First-principles data

CaxSr1−xO (x = 0.6)/GaN interface by r²SCAN (remark: a learned potential made the glass) → insulator density 3.41 g/cm³, insulator's optical permittivity 3.24
Al2Be2O5/GaN interface by r²SCAN (remark: a learned potential made the glass) → insulator density 2.59 g/cm³, insulator's optical permittivity 2.56